clean InAs(110), etch step *AsH2 + *AsH → *As + AsH3(g) (AsH3 forming from AsH2 and a neighbouring AsH; once the site has reacted with 3 HBr), lateral cell area of 1.57 nm²
functional: HSE06-D3(BJ)//r²SCAN+rVV10
remark: not checked against measurements; other bonds change too; the initial surface may have a lower form
E_rxn to the separated products, best site found: 0.68 eV

SiH2I2* → SiH2I* + I* over Si-terminated tetragonal MoSi2(112) in the presence of 1.8 C6H6 per nm², simulation cell of 1.65 nm² in the surface plane
functional: r²SCAN+rVV10//rev-vdW-DF2
remark: not checked against measurements; an adsorbed state may be short-lived
ΔrE for separately adsorbed species: -1.17 eV